crystal & symmetry & theory & elastic constant C33 [GPa] & elastic constant C44 [GPa] & Poisson's ratio (Hill average) & longitudinal speed of sound in a polycrystal [km/s] & transverse speed of sound in a polycrystal [km/s] & elastic Debye temperature [K] \\
\hline
tetragonal Pt$_4$Cu & I4/m & r2SCAN meta-GGA & 299.0 & 91.90 & 0.381 & 4.186 & 1.838 & 252.6 \\